Within PET-OMat-S (machine-learned potential), Ni$_{6}$HfGe$_{4}$ (space group P-6m2) is found to have a stiffness matrix element C44 of 68.95 GPa, a VRH Poisson's ratio of 0.350, an aggregate compressional wave velocity V$_{P}$ of 5.045 km s⁻¹, a transverse wave speed c$_{T}$ in a polycrystalline solid of 2.422 km s⁻¹ and a θ$_{D}$ from the mean sound velocity of 342.2 K.